Calculated properties

Task: estimate the HSE06 hybrid DFT result for LiZnHB2O5 (space group P1).
Answer: volume per atom 10.0 Å³/atom

Q: What does r²SCAN+rVV10 give for KSc(C2O4)2·2H2O (space group P6222)?
A: The volume per atom is 12.8 Å³/atom.